an O vacancy with added H near the interface of amorphous Al2O3 on β-Ga2O3(-201) (1.1 Å into the amorphous Al2O3 from interface 1) was studied in r²SCAN (remark: one site in one model; not checked against measurements), where its binding energy (positive if bound) relative to interstitial H 5.3 Å into the amorphous Al2O3 (Fermi level at the CBM of β-Ga2O3) equals 0.94 eV.